Computed values

Ti2Ni9In (P4/mmm) was studied in r²SCAN, where its elastic stiffness C11 equals 276 GPa, its elastic stiffness C12 equals 164 GPa, its elastic stiffness C13 equals 158 GPa, its elastic stiffness C33 equals 278 GPa, its elastic stiffness C44 equals 125 GPa and its elastic stiffness C66 equals 133 GPa. Within r²SCAN, tetragonal CuPt9Mg2 (P4/mmm, #123) is found to have a nearest-neighbour Pt–Cu distance of 2.73 Å, a dNN(Pt–Pt) of 2.73 Å and a nearest-neighbour Mg–Pt distance of 2.76 Å. TlZrTaO6 (P42nm) was studied in r²SCAN, where its enthalpy of formation equals -2.63 eV per atom. Within r2SCAN+U, orthorhombic lithium hexafluoroferrate is found to have a c-axis hole mass mh,c of 14 m_0 and an effective hole mass parallel to a of 34 m_0. C4H7BrINS2 (Cc) was studied in r2SCAN+rVV10, where its convex hull distance ΔE_hull equals 165 meV per atom, its atomisation energy per atom equals 3.94 eV per atom, its mass per unit volume equals 2.57 g cm⁻³ and its SOC-corrected formation energy equals -0.119 eV per atom. BSeF (C2/m) was studied in r2SCAN+rVV10, where its B-site Vzz equals -0.67 ×10²¹ V/m², its asymmetry parameter of the electric field gradient at B equals 0.26, its absolute value of eQV_zz/h at the boron nucleus equals 0.658 MHz, its maximum boron nuclear quadrupole resonance (NQR) frequency equals 0.333 MHz, its Se-site Vzz equals -13.2 ×10²¹ V/m² and its asymmetry parameter of the electric field gradient at Se equals 0.76. Within r²SCAN, orthorhombic Ir4RhMo (Cmmm, #65) is found to have a free-carrier plasma frequency of 5.91 eV, a root mean square (RMS) electron velocity on the Fermi surface of 5.36 ×10⁵ m/s, a bulk resistivity × electron mean free path of 8.29 ×10⁻¹⁶ Ω m², a smallest principal plasma frequency of 4.59 eV, a maximum plasma frequency of 7.07 eV and a product of bulk resistivity and mean free path (ρ0λ) along the optimal axis of 6.06 ×10⁻¹⁶ Ω m². orthorhombic strontium scandate (Cmcm, #63) was studied in r²SCAN, where its hydrostatic pressure coefficient of the energy gap equals -4.6 meV/GPa, its computed V(dE_g/dV) equals 0.71 eV, its computed slope of the minimum direct gap vs. ln(V/V0) equals 0.84 eV and its bulk modulus of elasticity equals 155 GPa.